Simulation summary

Co(acac)3/SiH3CH3 thermal ALD process for CoSi2 on CoSi2(110) with mixed Co/Si termination, doses: 10 Pa for 2 s then 100 Pa for 10 s, with 5 s purges, acac: acetylacetonate | a mean-field microkinetic model on optB88-vdW//rev-vdW-DF2 (worse than guessing on published processes) (remark: this model missed its lab check; the model has no sink for the precursor's carbon, so any that stays limits growth; no growth of CoSi2, with solid SiC favoured; that may be false, as this functional puts deposition too far uphill) | net Co GPC at 200 °C: 0.00 atoms/nm² | net Si GPC at 200 °C: 0.00 atoms/nm² | net Co GPC at 300 °C: 0.00 atoms/nm² | net Si GPC at 300 °C: 0.00 atoms/nm² | net Co GPC at 400 °C: 0.00 atoms/nm² | net Si GPC at 400 °C: 0.00 atoms/nm²
thermal CoCp2/H2O2 ALD of Co on Co(0001), doses: 10 Pa for 2 s then 100 Pa for 10 s, with 5 s purges | a mean-field microkinetic model on r²SCAN+rVV10//rev-vdW-DF2 (worse than guessing on published processes) (remark: this model missed its lab check; the model has no sink for the precursor's carbon, so any that stays limits growth; self-limited growth, with solid Co3O4 favoured) | net Co GPC at 300 °C: 1.6 atoms/nm²